Calculated properties

1. bare cubic TaN(100), distorted, surface Ta atom (bonded to 5 N, and to N of the adsorbate; 0.1 Å below the adsorbate-free surface's top heavy atom) beside intact adsorbed N2O, coverage 0.65 per nm²: PBEsol ΔSCF on r2SCAN+rVV10 geometries (remark: its lab check passed, but had no case like this; the thin slab distorts; the surface is metastable, as it has a lower form; the slab is probably too thin, so it may be 0.4 eV off; its calibration, in a metal, may not carry over; at best metastable, as a reacted form is lower) Ta 4f7/2 XPS peak position on a Fermi-referenced binding-energy scale calibrated with one measured line 24.07 eV
2. Si(100)-(2×1):H with H–Si–Si–H dimers, Ta atom (bonded to H and 5 Cl) of intact adsorbed TaCl5, at a coverage of 0.85/nm²: HSE06 ΔSCF on r2SCAN+rVV10 geometries (remark: its lab check passed, but had no case like this; its calibration, in a metal, may not carry over; less sure, as electrons probably drifted into a level that the hole pulls down; less sure for a transition metal in a compound) Ta 4f7/2 XPS binding energy referred to the vacuum level of the surface before adsorption and calibrated to a single measured peak 31.65 eV
3. α-cristobalite SiO2(101) with 4.9 single silanols per nm², Ta atom (in C6H19N3OTa; bonded to 3 N and O, and to O of the surface) of the adsorbed product of the step O-Ta(NMe2)4* + H2O → O-Ta(NMe2)3(OH)* + HNMe2 (earlier: Ta(NMe2)5 binds at O-H and loses NMe2 as HNMe2), coverage 0.61 per nm²: HSE06 ΔSCF on r2SCAN+rVV10 geometries (remark: its lab check passed, but had no case like this; its calibration, in a metal, may not carry over; the product may have lower forms; less sure for a transition metal in a compound) Ta 4f7/2 XPS binding energy referred to the vacuum level of the surface before adsorption and calibrated to a single measured peak 30.72 eV
4. hydroxylated monoclinic HfO₂ (-111) facet with 2.3 terminal OH and 2.3 μ-OH groups per nm², Ta atom (bonded to 5 Cl, and to O of the surface) of intact adsorbed TaCl5, at a coverage of 0.76/nm²: r2SCAN ΔSCF on r2SCAN+rVV10 geometries (remark: its lab check passed, but had no case like this; its calibration, in a metal, may not carry over; a bond of the surface opens; less sure, as electrons probably drifted into a level that the hole pulls down; less sure for a transition metal in a compound) Ta 4f7/2 XPS binding energy referred to the vacuum level of the surface before adsorption and calibrated to a single measured peak 31.95 eV
5. clean Cu(111) surface, Ta atom (bonded to 5 F, and to Cu of the surface) of intact adsorbed TaF5, at a coverage of 1.14/nm²: RPBE ΔSCF on r2SCAN+rVV10 geometries (remark: its lab check passed, but had no case like this; its calibration, in a metal, may not carry over; less sure for a transition metal in a compound) Ta 4f7/2 XPS peak position on a Fermi-referenced binding-energy scale calibrated with one measured line 26.45 eV
6. clean Ta(110) surface, surface Ta atom (bonded to H and 10 Ta; level with the adsorbate-free surface's top heavy atom; one of 2 alike) beside reacted HCl (split into Cl (on Ta) and H (on Ta)), at a coverage of 0.81/nm²: r2SCAN ΔSCF on r2SCAN+rVV10 geometries (remark: other products may be lower) Ta 4f7/2 XPS peak position on a Fermi-referenced binding-energy scale calibrated with one measured line 21.92 eV, Ta 4f7/2 core-level shift with respect to the substrate line 0.35 eV, ΔBE_initial(Ta 4f7/2) vs. substrate peak 0.44 eV, final-state (screening) contribution to the Ta 4f7/2 binding energy shift from the substrate line -0.09 eV
7. 0.25 ML O(fcc)/Ir(111)-(2×2), Ta atom (in C10H28N5Ta; bonded to 5 N, and to O of the surface) of reacted Ta(NMe2)5 (split into C10H28N5Ta (on Ir and O) and 2 × H (on Ir)), at a coverage of 0.98/nm²: PBEsol ΔSCF on r2SCAN+rVV10 geometries (remark: its lab check passed, but had no case like this; its calibration, in a metal, may not carry over; other products may be lower; less sure for a transition metal in a compound) Ta 4f7/2 XPS peak position on a Fermi-referenced binding-energy scale calibrated with one measured line 23.90 eV
8. Mo(110), with half a layer of O in threefold hollows (2×1), Ta atom (in C8H24N4Ta; bonded to 4 N, and to 2 O of the surface) of reacted Ta(NMe2)5 (split into C8H24N4Ta (on Mo and O) and C2H6N (on Mo)), coverage 0.89 per nm²: PBEsol ΔSCF on r2SCAN+rVV10 geometries (remark: its lab check passed, but had no case like this; its calibration, in a metal, may not carry over; other products may be lower; less sure for a transition metal in a compound) Ta 4f7/2 XPS peak position on a Fermi-referenced binding-energy scale calibrated with one measured line 24.80 eV